Calculated properties

Calculations on a neutral vacant Cs site in cesium hydride in P6_3/mmc (Cs-rich limit, 36-atom supercell) with DFT (PBEsol) yield a formation energy of 2.6 eV.
With SevenNet-l3i5 (machine-learned potential), we obtain for a neutral vacant Cu site in CsCu4S3 (cesium copper sulfide) in P4/mmm (32-atom supercell, referenced to the pure elements) a formation energy of 0.3 eV.
With PET-MAD-S 1.6 (machine-learned potential), we obtain for a neutral vacant Br site in ruthenium(III) bromide in P6_3/mcm (Ru-rich limit, 24-atom supercell) (remark: doubtful: it includes the strain energy of another functional's geometry) a formation energy of 1.6 eV.
Calculations on a neutral vacant Rh site (5-fold site) in La2Rh3GaSi4 (lanthanum rhodium gallium silicide) in P-4m2 (30-atom supercell, referenced to the pure elements) with DFT (r2SCAN) yield a formation energy of 2.4 eV.
Calculations on a neutral vacant Au site in Ba-Au-Ga compound BaAu3Ga2 in P6/mmm (36-atom supercell, referenced to the pure elements) with DFT (r2SCAN) yield a formation energy of 0.7 eV.
Calculations on a neutral Ag-on-Ga antisite in Sr2AgGa in P4/mmm (32-atom cell, from the pure elements) with DFT (r2SCAN) yield a formation energy of 0.2 eV.
With DFT (PBEsol), we obtain for neutral antisite Ag on the Cr sublattice in Ag2CrO2 (silver chromium oxide) in P-3m1 (35-atom supercell, referenced to the pure elements) a formation energy of 5.2 eV.
Calculations on a neutral vacant Cd site (site 6 of 7) in Cd7ZnS7Te in R3m (48-atom supercell, referenced to the pure elements) with PBEsol+D3 (remark: doubtful: it includes the strain energy of another functional's geometry) yield a formation energy of 4.0 eV.
Calculations on a neutral Ta-on-V antisite in Ta2VFe3 in R-3m (24-atom cell, from the pure elements) with PET-OMat-S (machine-learned potential) yield a formation energy of 0.7 eV.
Calculations on a neutral vacant Se site (site 7 of 7) in In4Ga4Se7Te in P1 (32-atom supercell, referenced to the pure elements) with r2SCAN+D3(BJ) yield a formation energy of 2.8 eV.
With mBEEF, we obtain for a neutral vacant Cr site (next to 10 Al and 4 Cr) in Cr-Al compound CrAl in Pnma (Al-rich limit, 32-atom supercell) (remark: doubtful: it includes the strain energy of another functional's geometry) a formation energy of 1.0 eV.
With DFT (PBEsol), we obtain for a neutral vacant Al site (site 2 of 5) in In3Al5PAs7 in Pm (32-atom supercell, referenced to the pure elements) a formation energy of 3.7 eV.